Simulation summary

Compound & System & Method & Intrinsic atomic orbital (IAO) charge of the Sn atom [e] & avg. IAO charge on a bound H2PO4 ligand [e] & Average net charge per water ligand from IAO population analysis [e] & IAO charge per coordinated OH group (avg.) [e] & Maximum hydrogen IAO charge [e] \\
\hline
aqueous [Sn(H2PO4)2(OH)2(H2O)2] & octahedral, singlet, ligand bound by 2 phosphoryl O, protonated at phosphoryl O ×4; ligand, in any protonation state: phosphate & ωB97M-V/SMD//B3LYP-D4 with no outer waters & 1.99 & -0.67 & 0.17 & -0.50 & 0.452 \\